First-principles data

Task: estimate the DD-PBE0 on HSE06 geometries result for a defect pair of N-site S and Al-site Zn in wurtzite aluminum nitride (P6₃mc) (charge +1, spin 1/2, about Cs symmetry, nucleus: Al with 4 N at 1.89 Å, 2.87 Å from the atom with the most spin).
Answer: quadrupole coupling constant CQ(²⁷Al) 1.04 MHz and spin density integrated over the atom's Voronoi cell -0.003 electrons

Task: estimate the r²SCAN on HSE06 geometries result for a defect pair of Al-site Zn and an interstitial H atom in α-aluminum oxide (R3̄c) (charge -1, spin 1/2, about C3 symmetry, nucleus: Al with 6 O at 1.85 to 1.98 Å, 3.68 Å from the atom with the most spin, mean of 3 alike) (remark: this charge is never the stable one).
Answer: quadrupole coupling constant CQ(²⁷Al) 1.96 MHz and spin density integrated over the atom's Voronoi cell 0.002 electrons

Task: estimate the DD-PBE0 on HSE06 geometries result for a defect pair of Si-site Al and O-site F in hafnon (hafnium orthosilicate) (charge -1, spin 1/2, about Cs symmetry, nucleus: Al with 3 O at 1.70 Å and 1 F at 1.74 Å, part of the defect, 3.84 Å from the atom with the most spin) (remark: this charge is never the stable one).
Answer: quadrupole coupling constant CQ(²⁷Al) 15.2 MHz and spin density integrated over the atom's Voronoi cell 0.001 electrons

Task: estimate the r²SCAN on HSE06 geometries result for Al on Ti's site next to Ga on Ti's site in rutile TiO2 (P42/mnm) (charge -1, spin 1/2, about C1 symmetry, nucleus: Al with 6 O at 1.86 to 1.96 Å, part of the defect, 1.96 Å from the atom with the most spin) (remark: this charge is never the stable one).
Answer: quadrupole coupling constant CQ(²⁷Al) -3.02 MHz and spin density integrated over the atom's Voronoi cell -0.007 electrons

Task: estimate the DD-PBE0 on HSE06 geometries result for Al on Si's site next to Al on Si's site in Si2N2O (Cmc21) (charge -1, spin 1/2, about C1 symmetry, nucleus: Al with 1 O at 1.70 Å and 3 N at 1.81 to 1.88 Å, part of the defect, 1.88 Å from the atom with the most spin).
Answer: quadrupole coupling constant CQ(²⁷Al) 9.35 MHz and spin density integrated over the atom's Voronoi cell -0.001 electrons

Task: estimate the PBEsol on HSE06 geometries result for a defect pair of In-site Al and In-site Mg in bixbyite indium(III) oxide (Ia3̄) (charge 0, spin 1/2, on the In site with 6 O at a mean 2.18 Å and the In site with 6 O at a mean 2.19 Å, about C1 symmetry, nucleus: Al with 6 O at 1.92 to 2.02 Å, part of the defect, 1.97 Å from the atom with the most spin) (remark: a lower, rearranged state exists).
Answer: quadrupole coupling constant CQ(²⁷Al) 4.50 MHz and spin density integrated over the atom's Voronoi cell -0.007 electrons

Task: estimate the DD-PBE0 on HSE06 geometries result for Al on Hf's site next to interstitial H in HfZrO4 (Pc) (polar orthorhombic phase, Hf and Zr in alternate (001) planes, charge -1, spin 1/2, about C1 symmetry, nucleus: Al with 6 O at 1.88 to 2.04 Å, part of the defect, 3.96 Å from the atom with the most spin) (remark: this charge is never the stable one).
Answer: quadrupole coupling constant CQ(²⁷Al) 3.21 MHz and spin density integrated over the atom's Voronoi cell 0.000 electrons

Q: What does PBEsol on HSE06 geometries give for Al on Si's site next to Te on Si's site in diamond cubic Si (Fd-3m) (charge 0, spin 1/2, about C3v symmetry, nucleus: Al with 3 Si at 2.40 Å and 1 Te at 2.69 Å, part of the defect, 4.27 Å from the atom with the most spin) (remark: the cell is far too small for this state)?
A: The quadrupole coupling constant CQ(²⁷Al) is 18.8 MHz and the spin density integrated over the atom's Voronoi cell is 0.017 electrons.